Computed values

| crystal | case | theory | remark | lowest single-hop barrier (charge +1, the proton moves to another O) [eV] |
|---|---|---|---|---|
| H interstitial in 1:2:4 (Al:Sn:Zn) amorphous Al-Sn-Zn oxide | mean of 5 sites, metal coordination of the hydroxyl O: 1 Sn + 2 Zn | HSE06 | a learned potential made the glass; not checked against measurements | 0.62 |